First-principles data

1. orthorhombic F3 I1 Sn2 in Cmcm: r²SCAN+rVV10 magnetization M 0.00 μ_B/atom